First-principles data

Task: estimate the DFT-LDA result for polar orthorhombic (Pca21) ZrO2 with Sr on 3.12% of the cation sites and compensating vacancies on 1.56% of the O sites ((001) film at -3% biaxial strain, one quasi-random Zr31SrO63 cell, lowest unconstrained path found for polarization reversal in 32 formula units) (remark: not checked against measurements; the path passes a structure below both polar states).
Answer: switching barrier E_b 23.1 meV per formula unit

Q: What does r²SCAN+rVV10 give for wurtzite GaN with Y on 16.7% of the cation sites ((0001) film at -3% biaxial strain, one quasi-random Ga40Y8N48 cell, uniform polarization reversal through the layered hexagonal structure) (remark: not checked against measurements)?
A: The switching barrier E_b is 551.1 meV per formula unit and the total energy change on polarization reversal with the dopant configuration frozen is 4.7 meV per formula unit.

Q: What does DFT (PBEsol) give for polar orthorhombic (Pca21) ZrO2 with Y on 6.25% of the cation sites, compensating vacancies on 1.56% of the O sites and uncompensated vacancies on 1.56% of the O sites (stress-free, one quasi-random Zr30Y2O62 cell, uniform polarization reversal with the polar and spacer layers swapping roles) (remark: not checked against measurements)?
A: The switching barrier E_b is 30.0 meV per formula unit, the total energy change on polarization reversal with the dopant configuration frozen is 6.6 meV per formula unit and the P_sp (half the switching charge along c) is 52.4 μC/cm2.

Task: estimate the HSE06 on r²SCAN+rVV10 geometries result for polar o-phase Hf0.5Zr0.5O2 (Pca2_1) doped with Ca on 3.12% of cation sites, with 1.56% of the O sites vacant for charge compensation and a further 1.56% vacant uncompensated (zero stress, single Zr16Hf15CaO62 SQS cell, homogeneous polarization switching with polar and spacer layers interchanged) (remark: not checked against measurements).
Answer: switching barrier E_b 50.1 meV per formula unit

Task: estimate the r2SCAN meta-GGA result for vacancy-compensated Co-doped Pca2₁ Hf0.5Zr0.5O2, Co on 3.12% of cation sites and vacancies on 1.56% of O sites (σ = 0, Zr16Hf15CoO63 SQS (one configuration), homogeneous P reversal through P4_2/nmc) (remark: not checked against measurements).
Answer: switching barrier E_b 48.5 meV per formula unit, total energy change on polarization reversal with the dopant configuration frozen 10.6 meV per formula unit and P_sp (half the switching charge along c) 47.8 μC/cm2

Q: What does DFT (PBEsol) give for vacancy-compensated Mg-doped Pca2₁ Hf0.5Zr0.5O2, Mg on 3.12% of cation sites and vacancies on 1.56% of O sites (biaxially strained (-2%) (001) film, single Zr16Hf15MgO63 SQS, coherent polarization reversal by exchange of the polar and nonpolar spacer layers) (remark: not checked against measurements)?
A: The switching barrier E_b is 58.2 meV per formula unit, the total energy change on polarization reversal with the dopant configuration frozen is 24.7 meV per formula unit and the P_sp (half the switching charge along c) is 56.3 μC/cm2.

Q: What does r²SCAN+rVV10 give for wurtzite GaN co-doped with Zn (12.5% of cation sites) and Zr (12.5% of cation sites) (zero external stress, single Ga36Zn6Zr6N48 SQS cell, concerted ferroelectric switching via layered hexagonal geometry) (remark: not checked against measurements)?
A: The switching barrier E_b is 310.9 meV per formula unit, the total energy change on polarization reversal with the dopant configuration frozen is -4.1 meV per formula unit and the P_sp (half the switching charge along c) is 123.4 μC/cm2.

Q: What does r2SCAN meta-GGA give for polar orthorhombic ZrO2 with both Ge substitution (3.12% of cation sites) and uncompensated O-site vacancies (3.12% of O sites) (σ = 0, Zr31GeO62 SQS (one configuration), homogeneous P reversal through P4_2/nmc) (remark: not checked against measurements)?
A: The switching barrier E_b is 32.2 meV per formula unit, the total energy change on polarization reversal with the dopant configuration frozen is 25.7 meV per formula unit and the P_sp (half the switching charge along c) is 45.1 μC/cm2.

Task: estimate the DFT-LDA result for vacancy-compensated Ca-doped Pca2₁ HfO2, Ca on 3.12% of cation sites and vacancies on 1.56% of O sites ((001) film, ε_xx = ε_yy = +1%, single SQS cell (Hf31CaO63), lowest unconstrained switching pathway found, 32 f.u. switched) (remark: not checked against measurements; the path passes a structure below both polar states).
Answer: switching barrier E_b 34.1 meV per formula unit

Q: What does HSE06 on r²SCAN+rVV10 geometries give for polar orthorhombic (Pca21) ZrO2 with Gd on 6.25% of the cation sites and compensating vacancies on 1.56% of the O sites ((111) film at +2% biaxial strain, one quasi-random Zr30Gd2O63 cell, lowest unconstrained path found for polarization reversal in 32 formula units) (remark: not checked against measurements)?
A: The switching barrier E_b is 0.5 meV per formula unit.

Q: What does HSE06 on r²SCAN+rVV10 geometries give for Gd/Ta co-substituted Pca2₁ HfO2 (Gd on 6.25% of cation sites, Ta on 6.25% of cation sites) (zero stress, one Hf28Gd2Ta2O64 SQS supercell, coherent switching, oxygen moving across the cation planes, Pbcm pathway) (remark: not checked against measurements)?
A: The switching barrier E_b is 187.3 meV per formula unit.

Q: What does r²SCAN+rVV10 give for wurtzite Al0.75Sc0.25N:Ge with 6.25% cation-site substitution and 2.08% of cation sites vacant for charge compensation (zero stress, single Al32Sc12Ge3N48 SQS, lowest-energy unconstrained switching path found, 48 f.u. reversed) (remark: not checked against measurements)?
A: The switching barrier E_b is 72.1 meV per formula unit.

Task: estimate the HSE06 on r²SCAN+rVV10 geometries result for Ga0.75Sc0.25N (wurtzite), Al content 50% of cation sites (zero stress, single Al24Sc12Ga12N48 SQS, lowest-energy unconstrained switching path found, 48 f.u. reversed) (remark: not checked against measurements).
Answer: switching barrier E_b 76.8 meV per formula unit

Task: estimate the r²SCAN+rVV10 result for polar orthorhombic (Pca21) Hf0.5Zr0.5O2 with Y on 3.12% of the cation sites, Gd on 3.12% of the cation sites and compensating vacancies on 1.56% of the O sites (stress-free, one quasi-random Hf15Zr15YGdO63 cell, uniform polarization reversal through the tetragonal structure) (remark: not checked against measurements).
Answer: switching barrier E_b 49.6 meV per formula unit, total energy change on polarization reversal with the dopant configuration frozen 19.6 meV per formula unit and P_sp (half the switching charge along c) 48.8 μC/cm2

Q: What does r²SCAN+rVV10 give for polar orthorhombic (Pca21) ZrO2 with Ce on 6.25% of the cation sites ((111) film, ε_xx = ε_yy = -3%, single SQS cell (Zr30Ce2O64), lowest unconstrained switching pathway found, 32 f.u. switched) (remark: not checked against measurements; the path passes a structure below both polar states)?
A: The switching barrier E_b is 5.5 meV per formula unit.

Q: What does r²SCAN+rVV10 give for Y/Nb co-substituted Pca2₁ HfO2 (Y on 12.5% of cation sites, Nb on 12.5% of cation sites) (zero stress, single Hf24Y4Nb4O64 SQS cell, homogeneous polarization switching with polar and spacer layers interchanged) (remark: not checked against measurements; another path to the same state is lower)?
A: The switching barrier E_b is 70.5 meV per formula unit.